Formula, Theory, Remark, Energy of the surface-bond-breaking configuration relative to the lowest-energy intact configuration [eV]
cluster of 3 Rh atoms on a MoS2 monolayer, r2SCAN+rVV10, "this method missed its lab check; reactions weren't searched for, so a lower one may exist", -0.70
"a 3-atom Pt cluster on bare tetragonal W2N(001), of the β-Mo2N type", DFT-PBEsol, "the surface is metastable, as it has a lower form; the same calculation in r2SCAN+rVV10 missed its lab check; reactions weren't searched for, so a lower one may exist", -1.02